{"formula": "anatase-phase TiO₂ with 1 Ga substituted for Ti and 1 H inserted interstitially in a cell of 8 formula units", "case": "most stable of the configurations tested, unstressed, P1 space group", "xc": "DD-PBE0 on r2SCAN+rVV10 geometries", "remark": "not checked against measurements", "calculated electronic band gap [eV]": 3.6}
{"formula": "Mg/Zr co-doped rocksalt AlN with 12.5% Mg and 12.5% Zr on the cation sites", "case": "stress-free, Al₃₆Mg₆Zr₆N₄₈ SQS supercell, one configuration", "xc": "r2SCAN+rVV10", "average effective coordination number of Al": 5.8, "average bond distance of Al to its bonded neighbors [Å]": 2.049, "average effective coordination number of Zr": 5.9, "average bond distance of Zr to its bonded neighbors [Å]": 2.153, "average effective coordination number of Mg": 5.8, "average bond distance of Mg to its bonded neighbors [Å]": 2.142}
{"formula": "benzaldehyde adsorbed on amorphous SiO2 with 2.1 OSiMe3 and 2.1 OH per nm²", "case": "coverage 0.69 per nm², reacted: C8H9O (with CH3 from the surface, on Si)", "xc": "RPBE-D3//r2SCAN+rVV10", "remark": "not checked against measurements; one small patch, and a learned potential made the glass; the surface is metastable, as it has a lower form; other products may be lower", "reactive adsorption energy relative to the gas-phase molecule (negative = exothermic) [eV]": -1.52}
{"formula": "F on O's site in amorphous Ga-Zn oxide (Ga:Zn = 2:1)", "case": "at an O site originally bonded to Ga at 1.89 Å, Ga at 1.93 Å, Ga at 1.96 Å", "xc": "HSE06 (relaxed in HSE06)", "remark": "a learned potential made the glass; not checked against measurements; one site in one model", "O vacancy filling energy relative to ½F₂ (q = 0 empty, q = +1 filled, EF at the CBM, negative if exothermic) [eV]": -4.67, "O vacancy filling energy relative to ½F₂ (q = +2 empty, q = +1 filled, EF at the CBM, negative if exothermic) [eV]": -4.35}
{"formula": "monoclinic HfO2", "sg": "P21/c", "case": "interstitial Mo, net spin 0 μB at charge +6 and 1 μB at charge +5", "xc": "DD-r2SCAN", "remark": "an unsure charge correction; the host itself traps this carrier about as well", "(6+/5+) transition level above the valence band [eV]": 0.60, "(6+/5+) transition level below the conduction band [eV]": 5.98}
{"formula": "PdBi", "sg": "P21/c", "case": "r2SCAN structure, axes a < c < b", "xc": "PBEsol + Boltzmann transport with a constant relaxation time", "remark": "the same calculation in r2SCAN missed its lab check on Hall coefficients for a constant mean free path", "direction-averaged ordinary low-field Hall coefficient RH at 295 K (negative for electrons) [×10⁻¹⁰ m³/C]": 0.653}
{"formula": "amorphous oxide with a metal composition of In:Ga:Zn = 1:3:2", "case": "O atom (bonded to 1 In and 2 Ga; 2.63 Å from the defect) at an O vacancy (charge 0; the missing O was bonded to 1 In and 2 Ga; nearest metals Ga at 1.5 Å, Ga at 1.6 Å, In at 2.7 Å, Zn at 3.3 Å and In at 3.5 Å)", "xc": "LAK on r2SCAN geometries", "remark": "such values missed their lab check; a learned potential made the glass", "¹⁷O NMR quadrupolar coupling parameter C_Q [MHz]": 4.71}
{"formula": "gas-phase dissociative electron attachment e⁻ + BMe3 → BMe2 + CH3⁻", "xc": "ωB97M-V//ωB97X-D3(BJ)", "remark": "not checked against measurements", "thermochemical threshold Eth(0 K) [eV]": 4.43}